Calculated properties

Sr$_3$In$_2$P$_4$ (Pnnm); HSE06; calculated minimum direct band gap 1.33 eV; calculated E$_{gap}$ with SO coupling 1.32 eV
CeMg$_2$Rh(110) (Cmcm); r²SCAN; surface energy 1.16 J m-2
Pr$_3$RuSi$_3$ (C2/m); r²SCAN (remark: 4f moments left out); maximum local magnetic moment 0.16 μ_B; saturation magnetization 0.00 T; absolute DOS spin polarization at E$_F$ 0.00 %; energy gain of the FM state over the most stable alternative spin configuration -4 meV per magnetic atom
Sr$_2$CuFeO$_3$S(001) (P4/nmm); r²SCAN; O adsorption energy (r2SCAN) 2.65 eV; ΔE$_{ads}$(OOH) at the r²SCAN level 3.59 eV; r2SCAN adsorption energy of O relative to that of OOH -0.94 eV
HfGe$_2$O$_6$ (C2/c), Li in an interstitial position (Li$_{i}$); the study of a defect (r2SCAN, against HSE06's band edges); defect formation energy at mid-gap under the most favorable growth conditions -0.82 eV; interstitial E$_f$ at E$_F$ = E$_g$/2 (elemental chemical potential) -3.13 eV
InIr$_2$O$_6$ (P2$_1$/m); r²SCAN; formation energy -1.06 eV atom⁻¹
La$_4$SbTe$_7$(111) (P$\bar{4}$m2); r²SCAN; electron work function 3.88 eV
Na$_2$Cd(SO$_4$)$_2$ (C2/c); r2SCAN+rVV10; modulus of rigidity 28 GPa; Young's modulus of elasticity 72 GPa
Sc$_2$Co$_2$Al (Immm); r²SCAN (remark: the magnetic order is undecided); maximum local magnetic moment 0.84 μ_B; saturation magnetization 0.00 T; absolute DOS spin polarization at E$_F$ 0.00 %; energy gain of the FM state over the most stable alternative spin configuration -7 meV per magnetic atom
Li$_3$Ni$_4$CrO$_8$(11$\bar{1}$) (C2/m); BEEF-vdW, on RPBE's structures; energy of adsorption E$_{ad}$ of hydrogen at the BEEF-vdW level -0.69 eV; energy of adsorption E$_{ad}$ of oxygen at the BEEF-vdW level 0.53 eV; BEEF-vdW adsorption energy of H relative to that of O -1.22 eV
MgZn3Se4 (I-42m); the study of doping limits (r2SCAN, against HSE06's band edges); n-type doping limit below the CBM -0.12 eV; p-type doping limit relative to the valence band maximum -0.19 eV
Cu$_3$SbSe$_4$ (I$\bar{4}$2m); r²SCAN; surface energy of the most stable facet and termination 0.29 J m-2